First-principles data

We ran HSE06 on r2SCAN geometries on an O atom (bonded to 2 In and 2 Ga; 3.92 Å from the defect) at interstitial H (charge -1; as a hydroxyl; nearest metals Ga at 2.4 Å, In at 2.5 Å, In at 2.8 Å, In at 3.2 Å and Zn at 3.3 Å) in a-InGaZnO₄ obtained at a quenching rate of 3 K ps⁻¹ (remark: such values missed their lab check; a learned potential made the glass; it may ionize in a larger cell; metals trap two of the electrons, and in HSE06 such forms are almost never as stable as charge +1; includes a lasting rearrangement of the glass; the sign means little, as η is near 1) and found that its ¹⁷O NMR quadrupolar coupling parameter C_Q is -2.16 MHz.